Within PBE0@PBE, ordered Cd0.5Zn0.5SnO3 [R3, no. 146] is found to have a calculated band gap Eg of 3.38 eV.